First-principles data

r²SCAN gives an In atom (with a share of the trapped electrons; neighbours O at 2.17, 2.19, 2.26, 2.30 and 2.31 Å; nearest metal In at 2.97 Å; 3.21 Å from the defect) at interstitial H (charge -1; as a hydroxyl; nearest metals Ga at 2.5 Å, Ga at 2.5 Å, Ga at 2.8 Å, Ga at 2.9 Å and In at 3.0 Å) in amorphous-phase InGaZnO$_{4}$ (remark: a learned potential made the glass; metals trap two of the electrons, and in HSE06 such forms are almost never as stable as charge +1; includes a lasting rearrangement of the glass) an increase in s-electron count within the atomic sphere relative to the same atom without the defect of 0.06.